At the DFT (r2SCAN) level, CrMn2Ru5 in Cm shows a plasma frequency of 3.47 eV, a rms Fermi velocity of 2.64 ×10⁵ m/s, a resistivity times mean free path of 12.6 ×10⁻¹⁶ Ω m², a lowest plasma frequency of 2.35 eV, a highest plasma frequency of 4.15 eV and a resistivity times mean free path along best axis of 8.82 ×10⁻¹⁶ Ω m².
At the DFT (r2SCAN) level, Ta4GaC3 in P6_3/mmc, hexagonal shows a plasma frequency of 4.03 eV, a rms Fermi velocity of 5.17 ×10⁵ m/s, a resistivity times mean free path of 17.0 ×10⁻¹⁶ Ω m², a lowest plasma frequency of 3.69 eV, a highest plasma frequency of 4.20 eV and a resistivity times mean free path along best axis of 15.7 ×10⁻¹⁶ Ω m².
At the DFT (r2SCAN) level, BiPdPtO6 in P-31c shows a plasma frequency of 2.39 eV, a rms Fermi velocity of 3.50 ×10⁵ m/s, a resistivity times mean free path of 32.6 ×10⁻¹⁶ Ω m², a lowest plasma frequency of 1.89 eV, a highest plasma frequency of 3.15 eV and a resistivity times mean free path along best axis of 19.9 ×10⁻¹⁶ Ω m².
At the DFT (r2SCAN) level, Ta2NbRh3 in Pmma, orthorhombic shows a plasma frequency of 5.12 eV, a rms Fermi velocity of 4.53 ×10⁵ m/s, a resistivity times mean free path of 8.98 ×10⁻¹⁶ Ω m², a lowest plasma frequency of 3.97 eV, a highest plasma frequency of 5.94 eV and a resistivity times mean free path along best axis of 6.72 ×10⁻¹⁶ Ω m².